Formula, Space group, System, Theory, Volume per atom [Å^3/atom]
monoclinic Ag2HgHfSTe3, Cm, -, GGA-PBEsol, 29.7
rhombohedral GePTe3, R-3, +3% (0001) biaxial strain, vdW-DF3-opt2, 29.5
orthorhombic Ag2CdSiS2Se2, Fmm2, -, GGA-PBEsol, 23.2
cubic ZrRu3B, Pm-3m, -, HISS+SOC, 13.5
tetragonal MgZnGeS4, I-4, +1.2% uniaxial strain parallel to [110], r2SCAN+SOC, 21.9
orthorhombic Ta3Rh5, Cmmm, +1.6% (001) biaxial strain, GGA-PBEsol, 15.1
Ta2PtAg3, R-3m, -, PET-MAD-S 1.6 (machine-learned potential), 17.1
trigonal SrPb2Te3, P-3m1, -, DFT-LDA, 33.4